Formula; System; Theory; Remark; Projection of the mid-slab polar displacement onto its bulk direction, normalized by the bulk magnitude [%]; Absolute in-plane polar displacement of the cations with respect to the anions at mid-film [Å]; Relative cation–anion displacement at the centre of the film (positive for cations shifted towards the positive surface) [Å]
a free-standing (111) film of 4 cation layers cut from polar orthorhombic (Pca21) ZrO2; polar axis c, bare; r2SCAN+rVV10; not checked against measurements; 69; 0.207; 0.061